Calculated properties

Q: What does r²SCAN+rVV10 give for a surface Ni atom (bonded to 6 Al and 4 Ni, and to Cl of the adsorbate; 0.2 Å below the adsorbate-free surface's top heavy atom; one of 2 alike) beside reacted SiMeCl3 (split into CH3Cl2Si (on Ni) and Cl (on Al and Ni)) on clean NiAl(110) (surface coverage 1.08 nm⁻²) (remark: other products may be lower)?
A: The shortest bond length Ni-Al is 2.38 Å, the longest bond length Ni-Al is 2.60 Å, the shortest bond length Ni-Ni is 2.76 Å, the longest bond length Ni-Ni is 2.88 Å and the bond length Ni-Cl (to the adsorbate) is 2.53 Å.